Relaxed structures from a DFT study of interstitial H near the interface of pseudomorphic Ge on Si(001)

They can include metastable forms and reference structures, such as a clean host or a free molecule. Learned potentials proposed many of the starting structures, and made any amorphous part.

A periodic cell (Ge240HSi240, charge +1), relaxed in HSE06:
481
Lattice="12.174 12.174 0 -12.174 12.174 0 0 0 33.8162" pbc="T T T"
Ge -0.608 1.824 0.695
Ge 3.044 3.043 0.696
Ge -1.821 5.473 0.693
Ge 1.826 6.693 0.698
Ge -6.694 7.909 0.694
Ge 5.478 7.911 0.698
Ge -3.043 9.128 0.696
Ge 9.129 9.128 0.695
Ge 0.609 10.344 0.697
Ge -7.913 11.563 0.695
Ge 4.261 11.562 0.697
Ge -4.261 12.781 0.696
Ge 7.913 12.78 0.696
Ge -0.61 13.991 0.691
Ge 3.045 15.212 0.694
Ge -5.478 16.434 0.697
Ge 6.698 16.429 0.694
Ge -1.827 17.65 0.696
Ge 1.826 18.865 0.694
Ge 0.609 22.519 0.695
Ge -1.215 3.649 2.162
Ge 2.436 4.867 2.163
Ge -6.084 6.082 2.156
Ge 6.087 6.085 2.162
Ge -2.425 7.3 2.154
Ge 1.219 8.519 2.163
Ge -7.302 9.737 2.157
Ge 4.87 9.737 2.162
Ge -3.65 10.956 2.16
Ge 8.52 10.953 2.161
Ge 0 12.17 2.161
Ge 12.172 12.171 2.159
Ge -8.52 13.39 2.159
Ge 3.652 13.388 2.161
Ge -4.869 14.608 2.161
Ge 7.305 14.605 2.161
Ge -1.224 15.815 2.151
Ge 2.435 17.037 2.156
Ge -2.438 19.476 2.159
Ge 1.215 20.691 2.157
Ge 0.609 4.26 3.623
Ge 4.261 5.477 3.623
Ge -4.249 6.682 3.607
Ge -0.607 7.911 3.624
Ge 3.045 9.127 3.622
Ge -5.477 10.346 3.618
Ge 6.696 10.345 3.623
Ge -1.826 11.562 3.622
Ge 10.347 11.563 3.619
Ge -10.35 12.786 3.616
Ge 1.827 12.776 3.621
Ge -6.696 14.001 3.62
Ge 5.479 13.995 3.621
Ge -3.044 15.215 3.623
Ge 9.133 15.213 3.62
Ge 0.605 16.413 3.605
Ge 4.264 17.642 3.614
Ge -4.261 18.868 3.623
Ge -0.61 20.083 3.617
Ge 3.045 21.297 3.612
Ge 1.218 2.432 5.085
Ge -3.648 4.864 5.082
Ge 0.002 6.086 5.085
Ge 3.653 7.303 5.085
Ge -4.844 8.514 5.059
Ge 7.303 8.519 5.084
Ge -1.215 9.738 5.085
Ge -9.739 10.953 5.067
Ge 2.436 10.952 5.084
Ge -6.081 12.176 5.08
Ge 6.086 12.17 5.085
Ge -2.434 13.389 5.083
Ge 9.738 13.387 5.083
Ge 1.216 14.6 5.082
Ge -7.303 15.826 5.084
Ge 4.87 15.82 5.082
Ge -3.654 17.042 5.085
Ge -0.019 18.234 5.055
Ge 3.654 19.47 5.071
Ge -1.223 21.909 5.08
Ge -0.61 1.825 6.545
Ge 3.043 3.046 6.545
Ge -1.824 5.476 6.546
Ge 1.827 6.696 6.547
Ge -6.665 7.881 6.508
Ge 5.478 7.911 6.548
Ge -3.041 9.128 6.548
Ge 9.129 9.129 6.548
Ge 0.611 10.346 6.548
Ge -7.922 11.574 6.529
Ge 4.262 11.558 6.546
Ge -4.26 12.783 6.548
Ge 7.913 12.779 6.546
Ge -0.609 13.996 6.546
Ge 3.046 15.203 6.542
Ge -5.48 16.435 6.548
Ge 6.7 16.424 6.542
Ge -1.828 17.649 6.548
Ge 1.818 18.817 6.5
Ge 0.611 22.53 6.531
Ge -7.226 9.743 7.942
Ge 1.156 20.64 7.934
Ge -1.219 3.651 8.012
Ge 2.437 4.872 8.012
Ge -6.076 6.076 8.006
Ge 6.088 6.087 8.011
Ge -2.431 7.303 8.009
Ge 1.219 8.522 8.011
Ge 4.869 9.735 8.011
Ge -3.647 10.959 8.009
Ge 8.515 10.953 8.009
Ge 0.001 12.173 8.01
Ge 12.155 12.164 8.009
Ge -8.502 13.398 8.008
Ge 3.652 13.381 8.01
Ge -4.864 14.611 8.009
Ge 7.306 14.603 8.01
Ge -1.219 15.822 8.008
Ge 2.432 17.025 8.005
Ge -2.439 19.478 8.01
Ge 3.152 20.975 9.227
Ge -10.374 12.86 9.439
Ge -3.045 3.045 9.474
Ge 0.599 4.291 9.471
Ge 4.261 5.484 9.475
Ge -4.255 6.69 9.471
Ge -0.61 7.923 9.473
Ge 3.043 9.131 9.475
Ge -5.465 10.346 9.485
Ge 6.694 10.341 9.475
Ge -1.824 11.569 9.475
Ge 10.334 11.572 9.478
Ge 1.826 12.78 9.474
Ge -6.689 14.015 9.478
Ge 5.483 13.981 9.47
Ge -3.042 15.219 9.476
Ge 0.607 16.425 9.471
Ge 4.276 17.606 9.461
Ge -4.262 18.868 9.476
Ge -0.614 20.078 9.484
H -9.513 10.02 10.205
Ge -3.651 4.869 10.94
Ge -0.005 6.106 10.944
Ge 3.652 7.308 10.939
Ge -4.856 8.516 10.936
Ge 7.303 8.519 10.939
Ge -1.216 9.746 10.938
Ge 2.435 10.956 10.938
Ge -6.078 12.185 10.928
Ge 6.088 12.164 10.941
Ge -2.433 13.394 10.937
Ge 9.732 13.397 10.943
Ge 1.217 14.604 10.938
Ge -7.304 15.837 10.942
Ge 4.878 15.796 10.942
Ge -3.654 17.043 10.938
Ge -0.007 18.247 10.935
Ge -1.228 21.917 10.929
Ge 1.202 2.482 10.953
Ge 3.678 19.402 10.975
Ge -9.85 11.285 11.186
Ge -0.622 1.84 12.408
Ge 3.046 3.061 12.407
Ge -1.829 5.486 12.403
Ge 1.826 6.705 12.404
Ge -6.676 7.92 12.406
Ge 5.477 7.916 12.404
Ge -3.038 9.136 12.404
Ge 9.127 9.129 12.404
Ge 0.609 10.352 12.402
Ge 4.258 11.567 12.402
Ge -4.256 12.785 12.404
Ge 7.908 12.784 12.405
Ge -0.609 14.001 12.403
Ge 3.04 15.217 12.402
Ge -5.478 16.44 12.405
Ge 6.697 16.435 12.401
Ge -1.832 17.65 12.405
Ge 1.805 18.866 12.405
Ge -7.848 11.61 12.471
Ge 0.526 22.529 12.478
Ge -0.038 0.038 13.912
Ge -1.223 3.665 13.871
Ge 2.432 4.883 13.871
Ge -6.086 6.085 13.868
Ge 6.086 6.092 13.867
Ge -2.436 7.309 13.867
Ge 1.216 8.528 13.867
Ge -7.306 9.728 13.884
Ge 4.866 9.742 13.865
Ge -3.651 10.959 13.865
Ge 8.518 10.959 13.866
Ge -0.001 12.176 13.865
Ge -8.516 13.436 13.904
Ge 3.65 13.392 13.866
Ge -4.869 14.613 13.865
Ge 7.302 14.611 13.867
Ge -1.217 15.826 13.865
Ge 2.434 17.043 13.867
Ge -2.436 19.478 13.865
Ge 1.224 20.691 13.883
Ge -3.049 3.05 15.329
Ge 0.607 4.267 15.329
Ge 4.261 5.487 15.33
Ge -4.261 6.7 15.328
Ge -0.609 7.917 15.327
Ge -9.133 9.134 15.344
Ge 3.041 9.136 15.328
Ge 6.692 10.349 15.326
Ge -5.473 10.352 15.331
Ge -1.826 11.568 15.327
Ge -10.351 12.791 15.34
Ge 1.824 12.785 15.326
Ge 5.475 14.002 15.326
Ge -3.043 15.22 15.326
Ge 0.606 16.436 15.328
Ge 4.259 17.655 15.327
Ge -4.263 18.873 15.328
Ge -0.615 20.087 15.331
Ge 10.317 11.576 15.356
Ge -6.681 14.024 15.351
Ge 1.214 2.446 16.8
Ge -3.655 4.875 16.795
Ge -0.002 6.092 16.794
Ge 3.65 7.312 16.794
Ge -4.87 8.524 16.795
Ge 7.303 8.525 16.792
Ge -1.219 9.742 16.792
Ge -9.742 10.964 16.801
Ge 2.433 10.961 16.793
Ge -6.088 12.178 16.796
Ge 6.084 12.177 16.791
Ge -2.436 13.394 16.792
Ge 9.724 13.407 16.81
Ge 1.216 14.61 16.792
Ge -7.304 15.846 16.807
Ge 4.868 15.828 16.792
Ge -3.653 17.046 16.791
Ge -0.001 18.262 16.795
Ge 3.653 19.476 16.799
Ge -1.22 21.916 16.797
Si -0.612 1.832 18.202
Si 3.042 3.051 18.203
Si -1.828 5.482 18.198
Si 1.825 6.7 18.198
Si -6.696 7.917 18.2
Si 5.477 7.918 18.198
Si -3.043 9.134 18.198
Si 9.127 9.132 18.2
Si 0.607 10.351 18.197
Si -7.913 11.57 18.201
Si 4.259 11.569 18.196
Si -4.26 12.786 18.199
Si 7.901 12.789 18.206
Si -0.61 14.003 18.196
Si 3.041 15.221 18.197
Si -5.474 16.445 18.205
Si 6.692 16.439 18.198
Si -1.828 17.654 18.198
Si 1.824 18.872 18.2
Si 0.605 22.525 18.202
Si -2.436 7.308 19.55
Si 1.216 8.526 19.549
Si 4.868 9.743 19.549
Si -0.001 12.177 19.549
Si 3.65 13.395 19.548
Si -4.87 14.612 19.55
Si -1.219 15.828 19.549
Si -0.003 0.004 19.552
Si -1.22 3.658 19.553
Si 2.433 4.876 19.553
Si -6.089 6.09 19.551
Si 6.087 6.095 19.554
Si -7.306 9.742 19.551
Si -3.653 10.959 19.55
Si 8.519 10.96 19.551
Si -8.523 13.397 19.552
Si 7.297 14.615 19.555
Si 2.433 17.045 19.55
Si -2.437 19.48 19.55
Si 1.216 20.698 19.551
Si -3.046 3.047 20.908
Si 0.607 4.265 20.909
Si 4.26 5.482 20.908
Si -4.262 6.698 20.907
Si -0.61 7.916 20.907
Si -9.132 9.133 20.908
Si 3.042 9.133 20.906
Si -5.479 10.351 20.907
Si 6.694 10.35 20.908
Si -1.827 11.568 20.907
Si 10.345 11.568 20.908
Si -10.349 12.786 20.908
Si 1.825 12.785 20.906
Si -6.696 14.003 20.908
Si 5.473 14.004 20.91
Si -3.044 15.22 20.907
Si 0.607 16.437 20.907
Si 4.259 17.655 20.907
Si -4.261 18.874 20.91
Si -0.61 20.089 20.907
Si 1.216 2.438 22.264
Si -3.654 4.873 22.264
Si -0.002 6.091 22.264
Si 3.651 7.308 22.264
Si -4.871 8.524 22.263
Si 7.303 8.526 22.265
Si -1.218 9.742 22.263
Si -9.741 10.959 22.264
Si 2.434 10.959 22.262
Si -6.088 12.176 22.263
Si 6.085 12.177 22.263
Si -2.435 13.394 22.263
Si 9.737 13.394 22.264
Si 1.216 14.611 22.263
Si -7.305 15.829 22.264
Si 4.866 15.83 22.265
Si -3.653 17.046 22.264
Si -0.001 18.263 22.263
Si 3.651 19.481 22.264
Si -1.219 21.915 22.263
Si -0.61 1.828 23.619
Si 3.043 3.046 23.619
Si -1.827 5.48 23.62
Si 1.825 6.698 23.62
Si -6.697 7.915 23.619
Si 5.477 7.915 23.62
Si -3.044 9.132 23.619
Si 9.13 9.133 23.62
Si 0.608 10.35 23.619
Si -7.914 11.567 23.619
Si 4.26 11.567 23.619
Si -4.261 12.784 23.619
Si 7.912 12.785 23.62
Si -0.609 14.001 23.619
Si 3.041 15.22 23.621
Si -5.479 16.437 23.62
Si 6.694 16.437 23.62
Si -1.827 17.654 23.619
Si 1.825 18.871 23.619
Si 0.607 22.524 23.619
Si -0.001 0.002 24.975
Si -1.218 3.654 24.976
Si 2.434 4.871 24.975
Si -6.088 6.088 24.976
Si 6.086 6.089 24.976
Si -2.436 7.306 24.976
Si 1.217 8.524 24.976
Si -7.305 9.74 24.975
Si 4.868 9.741 24.976
Si -3.653 10.958 24.975
Si 8.521 10.959 24.976
Si -0.001 12.175 24.975
Si -8.523 13.393 24.975
Si 3.651 13.393 24.975
Si -4.87 14.61 24.975
Si 7.303 14.61 24.976
Si -1.218 15.827 24.976
Si 2.433 17.045 24.976
Si -2.436 19.48 24.976
Si 1.216 20.697 24.975
Si -3.044 3.044 26.331
Si 0.608 4.262 26.331
Si 4.26 5.479 26.331
Si -4.262 6.696 26.331
Si -0.609 7.914 26.331
Si -9.131 9.131 26.331
Si 3.043 9.131 26.332
Si -5.479 10.348 26.331
Si 6.695 10.349 26.331
Si -1.827 11.566 26.331
Si 10.347 11.566 26.332
Si -10.348 12.783 26.331
Si 1.825 12.783 26.332
Si -6.696 14.001 26.331
Si 5.477 14.001 26.332
Si -3.044 15.218 26.331
Si 0.607 16.436 26.332
Si 4.26 17.653 26.332
Si -4.262 18.87 26.332
Si -0.61 20.088 26.332
Si 1.217 2.435 27.687
Si -3.653 4.87 27.687
Si 0 6.087 27.687
Si 3.651 7.305 27.688
Si -4.87 8.522 27.687
Si 7.303 8.522 27.688
Si -1.218 9.739 27.688
Si -9.74 10.957 27.688
Si 2.434 10.957 27.688
Si -6.088 12.174 27.687
Si 6.086 12.174 27.688
Si -2.435 13.392 27.687
Si 9.739 13.392 27.688
Si 1.217 14.609 27.688
Si -7.305 15.826 27.687
Si 4.869 15.826 27.688
Si -3.653 17.044 27.688
Si -0.001 18.261 27.688
Si 3.651 19.479 27.688
Si -1.218 21.914 27.688
Si -0.609 1.826 29.043
Si 3.044 3.043 29.043
Si -1.826 5.478 29.043
Si 1.826 6.695 29.044
Si -6.696 7.912 29.044
Si 5.478 7.913 29.044
Si -3.044 9.129 29.043
Si 9.13 9.13 29.044
Si 0.608 10.347 29.044
Si -7.913 11.565 29.044
Si 4.26 11.564 29.044
Si -4.261 12.782 29.043
Si 7.913 12.782 29.043
Si -0.609 13.999 29.044
Si 3.043 15.217 29.044
Si -5.479 16.435 29.044
Si 6.695 16.434 29.044
Si -1.827 17.652 29.044
Si 1.825 18.869 29.044
Si 0.608 22.521 29.044
Si 0 -0.001 30.4
Si -1.217 3.651 30.399
Si 2.436 4.869 30.399
Si -6.087 6.086 30.4
Si 6.086 6.087 30.4
Si -2.435 7.303 30.399
Si 1.217 8.521 30.4
Si -7.305 9.738 30.4
Si 4.869 9.738 30.4
Si -3.653 10.955 30.398
Si 8.521 10.956 30.4
Si 0 12.173 30.399
Si -8.522 13.391 30.4
Si 3.652 13.39 30.399
Si -4.87 14.608 30.399
Si 7.304 14.608 30.399
Si -1.218 15.825 30.399
Si 2.434 17.043 30.4
Si -2.436 19.478 30.4
Si 1.217 20.695 30.4
Si -3.043 3.042 31.756
Si 0.61 4.259 31.755
Si 4.261 5.478 31.757
Si -4.26 6.694 31.757
Si -0.608 7.911 31.757
Si -9.131 9.129 31.757
Si 3.043 9.129 31.758
Si -5.478 10.347 31.757
Si 6.695 10.347 31.757
Si -1.827 11.562 31.755
Si 10.348 11.564 31.757
Si -10.348 12.781 31.757
Si 1.826 12.78 31.757
Si -6.696 13.999 31.757
Si 5.479 13.997 31.756
Si -3.044 15.216 31.757
Si 0.608 16.433 31.757
Si 4.261 17.65 31.757
Si -4.262 18.868 31.757
Si -0.609 20.086 31.757
Si 1.218 2.433 33.108
Si -3.65 4.867 33.108
Si 0.003 6.084 33.106
Si 3.652 7.303 33.11
Si -4.868 8.52 33.108
Si 7.303 8.52 33.108
Si -1.217 9.737 33.108
Si -9.739 10.955 33.108
Si 2.435 10.955 33.109
Si -6.087 12.173 33.108
Si 6.087 12.172 33.109
Si -2.437 13.387 33.105
Si 9.739 13.39 33.108
Si 1.217 14.606 33.107
Si -7.304 15.825 33.109
Si 4.87 15.823 33.107
Si -3.653 17.042 33.108
Si -0.001 18.258 33.108
Si 3.652 19.476 33.108
Si -1.218 21.911 33.108
